r2SCAN+rVV10 run on vacancy–substitutional complex V_Se–Ni_W in a freestanding 2H-WSe2 sheet finished: most stable charge with Fermi level in mid gap = 0.00 e